- PdSe in F-43m: optB86b-vdW (remark: doubtful: it includes the strain energy of another functional's geometry) relative energy vs. the P42/m polymorph 265.1 meV atom⁻¹